{"formula": "HZO", "sg": "Pc, No. 7", "case": "lanthanum-hydrogen pair (La_{Zr}–H_{i}), polar orthorhombic phase, Hf and Zr in alternate (001) planes, charge +1, spin 1/2, about C1 symmetry, nucleus: Zr with 7 O at 2.02 to 2.27 Å, 2.12 Å from the atom with the most spin", "xc": "PBEsol on HSE06 geometries", "remark": "a lower, rearranged state exists; the isotropic part is numerically unsure by about 3 MHz; the isotropic part lacks core polarization", "isotropic hyperfine parameter a for zirconium-91 [MHz]": 11.2}
{"formula": "monoclinic zirconia", "case": "nitrogen-yttrium pair (NO–YZr), charge +1, spin 1/2, on the O site with 3 Zr at a mean 2.09 Å, about C1 symmetry, nucleus: Zr with 7 O at 2.07 to 2.32 Å, 3.19 Å from the atom with the most spin", "xc": "r²SCAN on HSE06 geometries", "remark": "the isotropic part is numerically unsure by about 3 MHz; the isotropic part lacks core polarization; in a test radical the isotropic part was over 25% off the all-electron value", "isotropic hyperfine parameter a for zirconium-91 [MHz]": -12.7}
{"formula": "ZrSiO4", "sg": "I41/amd", "case": "P on Si's site next to a vacancy of Si, charge 0, spin 1/2, about Cs symmetry, nucleus: Zr with 8 O at 2.11 to 2.26 Å, 2.15 Å from the atom with the most spin", "xc": "r²SCAN on HSE06 geometries", "remark": "the isotropic part is numerically unsure by about 3 MHz; the isotropic part lacks core polarization; in a test radical the isotropic part was over 25% off the all-electron value", "isotropic hyperfine parameter a for zirconium-91 [MHz]": 4.62}